CuRbS [Cmcm]
functional: MS-PBEl
mean electron effective mass: 0.51 electron masses

Bi3Sb2Te [P-3m1]
functional: SCAN
formation energy: 0.01 eV per atom